r2SCAN+D4 predicts that the neutral Se vacancy (V_Se) in In2Ga2S3Se (R3m) (32 atoms per supercell, pure elements as reference) has a formation energy of 3.36 eV.
HSE06 hybrid DFT predicts that the neutral Rb vacancy (V_Rb) (site 1 of 2) in Rb2ThSnS4 (P2/m) (32 atoms per supercell, pure elements as reference) (remark: doubtful: it includes the strain energy of another functional's geometry) has a formation energy of 2.63 eV.
r2SCAN+rVV10 gives a neutral Fe vacancy (site 4 of 5) in Fe7Co (Pmmm) (32-atom cell, Co-rich) (remark: doubtful: it includes the strain energy of another functional's geometry) a formation energy of 2.45 eV.
PET-MAD-S 1.6 (machine-learned potential) predicts that a neutral interstitial C atom (C_i) in hexagonal NbB2 (supercell of 24 atoms, under niobium-rich conditions) has a formation energy of 5.76 eV.
DFT (PBEsol) gives the neutral Sc vacancy (V_Sc) in ScRu2P2 (I4/mmm) (25 atoms per supercell, pure elements as reference) a formation energy of 3.30 eV.
r2SCAN meta-GGA predicts that the neutral Pt vacancy (Vac_Pt) (next to 8 Pt and 4 Zr) in ZrVPt6 (P4/mmm) (32 atoms per supercell, pure elements as reference) has a formation energy of 1.82 eV.
SevenNet-0 (machine-learned potential) predicts that the neutral Tl vacancy (V_Tl) in TlIO3 (R3m) (45 atoms per supercell, pure elements as reference) has a formation energy of 2.07 eV.
DFT (PBEsol) gives the neutral Zr vacancy (V_Zr) in HfZr2Pt4Sb4 (I-42m) (33 atoms per supercell, pure elements as reference) a formation energy of 4.25 eV.
DFT (PBEsol) predicts that a neutral P-on-Ga antisite (site 3 of 5) in Ga5AlPSb5 (P1) (24-atom cell, from the pure elements) has a formation energy of 1.72 eV.
DFT (PBEsol) predicts that a neutral Si antisite on the Mg site (Si_Mg) in MgCu2SiS2Se2 (C2) (32 atoms per supercell, pure elements as reference) has a formation energy of 3.53 eV.
SevenNet-0 (machine-learned potential) gives the neutral Sb vacancy (V_Sb) in GaGe2Sb (I-42d) (32 atoms per supercell, pure elements as reference) a formation energy of 1.41 eV.
r2SCAN+rVV10 gives the neutral Lu vacancy (V_Lu) (20-fold site) in LuFe4B (P6/mmm) (36 atoms per supercell, pure elements as reference) (remark: doubtful: it includes the strain energy of another functional's geometry) a formation energy of 5.39 eV.